PBEsol on r2SCAN+rVV10 geometries run on perovskite KTaO₃ with 4 K replaced by Na in a supercell of 8 formula units, Pmm2 (No. 25), one unstressed SQS cell, pseudocubic setting with a ≤ b ≤ c (remark: not checked against measurements; functionals give different space groups) finished: average Born effective charge of K along the a axis = 1.12 e, bb component of the Born effective charge tensor averaged over K sites = 1.15 e, average Born effective charge of K along the c axis = 1.14 e, average Born effective charge of Na along the a axis = 1.14 e, bb component of the Born effective charge tensor averaged over Na sites = 1.12 e, average Born effective charge of Na along the c axis = 1.14 e